{"compound": "SrHfRh2", "space_group": "P4/mmm", "method": "r2SCAN meta-GGA", "E_f [eV per atom]": -0.64}
{"compound": "Li6Rh2O7", "space_group": "P-1", "method": "r2SCAN meta-GGA", "E_f [eV per atom]": -1.64}
{"compound": "C7H13O8N", "space_group": "P1", "method": "r2SCAN+rVV10", "E_f [eV per atom]": -0.70}
{"compound": "RbIn4Br5", "space_group": "I4/m", "method": "r2SCAN+rVV10", "E_f [eV per atom]": -0.93}
{"compound": "CsTlB2Cl8", "space_group": "R-3", "method": "r2SCAN+rVV10", "E_f [eV per atom]": -1.43}
{"compound": "ScMnCoC2", "space_group": "I-4m2", "method": "r2SCAN meta-GGA", "E_f [eV per atom]": -0.09}
{"compound": "RbScPb", "space_group": "P4/nmm", "method": "r2SCAN meta-GGA", "E_f [eV per atom]": -0.40}
{"compound": "RbKSiSeS2", "space_group": "C2/m", "method": "r2SCAN+rVV10", "E_f [eV per atom]": -1.26}